DFT results

compound; symmetry; method; Neel temperature [K]; mean field temperature [K]; Curie Weiss temperature [K]; magnon bandwidth [meV]; fastest magnon speed [km/s]
Mn2K3Cl2F5; I4/mmm; r²SCAN+U; 46; 91; -97; 9.4; 3.7